According to r2SCAN meta-GGA, HfZr2P(120) (No. 86) has a WF of 3.53 eV.

According to r2SCAN meta-GGA, interstitial H in CoScTe (No. 216) has a binding energy of a single interstitial H atom of -1.12 eV, a volume occupied by a single inserted H atom of 7.1 Å3 and a change in total magnetic moment of the cell on adding one H atom of 1 μB.

At the r2SCAN meta-GGA level, LaSc2O4(001) (No. 63) shows a surface formation energy of 1.29 J m-2.

According to r2SCAN meta-GGA, Ba4ZnO (No. 63) has a theoretical density of 3.89 g cm⁻³, a formation energy ΔE_cp relative to the most competing phases of 53 meV atom⁻¹, an energy of cohesion of 3.03 eV per atom and a total density of states (TDOS) at E_F of 0.57 per eV per atom.

At the r2SCAN meta-GGA level, YPd5Si (P4/mmm) shows a Wulff shape elongation of 1, a degree of flatness of the equilibrium particle shape of 1.01, a percentage area of the main crystallographic form in the equilibrium habit of 35 %, a mean surface energy of the equilibrium morphology of 1.68 J m-2, an energy of formation of a 5 nm nanocrystal of -0.623 eV per atom and a Wadell sphericity of the Wulff polyhedron of 0.96.

At the r2SCAN meta-GGA level, BaSrPt2O6 (No. 59) shows a Wulff shape elongation of 1.06, a degree of flatness of the equilibrium particle shape of 1.18, a percentage area of the main crystallographic form in the equilibrium habit of 29 %, a mean surface energy of the equilibrium morphology of 1.14 J m-2, an energy of formation of a 5 nm nanocrystal of -1.540 eV per atom and a Wadell sphericity of the Wulff polyhedron of 0.92.

According to r2SCAN+rVV10, In2Ta4N5 (No. 187) has a V/N of 12.9 A^3/atom.

At the r2SCAN+rVV10 level, Mg3CdIn8S16 (P2/m) shows a V/N of 22.2 A^3/atom.

According to HSE06 hybrid DFT, Mo3O2S4 (No. 8) has a calculated band gap E_g of 1.56 eV.

At the r2SCAN meta-GGA level, RhSn4 (No. 152) shows an enthalpy of formation of -0.22 eV per atom.

At the r2SCAN meta-GGA level, K2MoTe2(001) (No. 64) shows a surface formation energy of 0.11 J m-2.

According to r2SCAN meta-GGA, KNbO3 (No. 2) has a net spin moment of 0.00 μB/atom.

At the r2SCAN meta-GGA level, Ti2TcFe (No. 123) shows a net spin moment of 0.17 μB/atom.

At the r2SCAN+U level, Ba3Ni2PtO9 (No. 62) shows an enthalpy of formation of -1.85 eV per atom.

At the r2SCAN meta-GGA level, BaBeGeO4 (No. 33) shows a theoretical density of 4.92 g cm⁻³, a formation energy ΔE_cp relative to the most competing phases of 5 meV atom⁻¹ and an energy of cohesion of 5.61 eV per atom.

According to r2SCAN meta-GGA, MgZr2Cu2(101) (No. 127) has a surface formation energy of 1.75 J m-2.

According to r2SCAN meta-GGA, Ti5Re23Cu (No. 8) (no spin) has an enthalpy of formation of -0.22 eV per atom.

According to r2SCAN+rVV10, Pt3Rh6Se16 (No. 10) has a net spin moment of 0.00 μB/atom.

At the HSEsol level, Ba12Zn11PdZr2S28 (Fmm2) shows a calculated direct gap E_g^dir of 1.61 eV and a theoretical density of 4.60 g cm⁻³.

According to HSE06 hybrid DFT, PbMn13SeS13 (No. 1) has a calculated band gap E_g of 2.66 eV.

According to evGW0 from r2SCAN, MgZnTe2 (No. 122) has an E_g^dir (evGW₀) of 3.62 eV.

According to r2SCAN meta-GGA, NaLaTi2O6 (No. 155) has an ion-clamped dielectric constant (r²SCAN) of 5.87.

According to r2SCAN meta-GGA, the (100) surface of Pt2Sc2O7 (C2/c) has a surface formation energy of 1.17 J m-2.

At the r2SCAN+rVV10 level, SrCaSeS (No. 160) shows a V/N of 26.5 A^3/atom.